Calculated properties

| formula | symmetry | case | method | result |
|---|---|---|---|---|
| BeSiAs2 | P-42c, tetragonal | temperature: 300 | Boltzmann equation in r2SCAN | r2SCAN direction-averaged lattice thermal conductivity κL at 300 K 108.9 W m⁻¹ K⁻¹; lowest principal lattice thermal conductivity at 300 K from the phonon Boltzmann equation with r2SCAN force constants 108.12 W m⁻¹ K⁻¹; ratio of largest to smallest principal lattice thermal conductivity at 300 K from the phonon Boltzmann equation at the r²SCAN level 1.02; mean relative phonon linewidth at 300 K (BTE, r2SCAN) 0.24 % |
| ZnSb2 | P41212, tetragonal | - | HSE06 | calculated lowest direct bandgap 1.42 eV |